First-principles data

Task: estimate the RPBE//r2SCAN+rVV10 result for the reaction Si-H* + SiCl4 → Si-SiCl3* + HCl (ligand exchange on a hydrogen-ended surface) on dimerized Si(100)-(2×1), θ(H) = 1 ML, one H on every dimer atom (lateral cell area of 1.18 nm²) (remark: not checked against measurements).
Answer: adsorption energy before reaction (negative if bound) 0.28 eV, reaction energy (from the separated reactants to the separated products) 0.82 eV, reaction energy (from the separated reactants to the adsorbed products, before desorption) 0.87 eV and desorption energy of the gaseous product -0.05 eV

Q: What does HSE06-D3(BJ)//r2SCAN+rVV10 give for the etch step (*O)3Si(OH) + HI(g) → (*O)3SiI + H2O(g) (HI replacing OH) on hydroxylated α-cristobalite SiO₂(101) surface with a single-silanol density of 4.9 OH/nm² (A = 1.63 nm² per surface cell) (remark: not checked against measurements)?
A: The adsorption energy before reaction (negative if bound) is -0.36 eV, the reaction energy (from the separated reactants to the separated products) is 0.26 eV, the reaction energy (from the separated reactants to the separated products, at the best site found) is 0.20 eV, the reaction energy (from the separated reactants to the adsorbed products, before desorption) is -0.29 eV and the desorption energy of the gaseous product is 0.55 eV.

Task: estimate the ωB97M-V//r2SCAN+rVV10 result for the reaction SiHCl3(g) → SiHCl2* + Cl* (dissociative adsorption) at the two atoms of one dimer (bare Si and bare Si) on H-terminated Si₀.₅Ge₀.₅(001)-(2×1) apart from the reaction site, pseudomorphically strained to Si (−2.0%) (lateral cell area of 2.36 nm²) (remark: not checked against measurements; one random arrangement of the alloy).
Answer: adsorption energy before reaction (negative if bound) -0.53 eV and reaction energy (from the separated reactants to the product) -2.58 eV